{"formula": "ordered Cs2HgTe1.5S0.5", "sg": "Pm", "xc": "PBE+D3(BJ)", "remark": "doubtful: it includes the strain energy of another functional's geometry", "energy of mixing from Cs2HgS2 and Cs2HgTe2 in the Pbam structure [meV/atom]": 8.724}